Calculated properties

Compound, System, Functional, Remark, As 3d core-level shift (CLS) referenced to the ideal bulk crystal [eV], "Initial-state component of the arsenic 3d XPS chemical shift, referenced to the defect-free host [eV]", Final-state relaxation contribution to the As 3d BE shift from the perfect-lattice value [eV]
gallium arsenide, "interstitial H atom paired with an O-for-As substitution, charge +2, atom: As with 4 Ga at 2.40 to 2.51 Å, 3.0 Å from the defect", r2SCAN ΔSCF, such values missed their lab check; one k-point can split like atoms by about 0.3 eV, 0.62, 0.65, -0.03